DFT results

formula, symmetry, functional, magnetization M [Bohr magnetons per atom]
MoVCl6, R-3, LDA, 0.3
Co8HfMg3, P3m1, HSE06, 1.1